Calculated properties

Q: What does HSE12s give for HfZrSnTe6 [P312]?
A: The calculated band gap is 0.00 eV.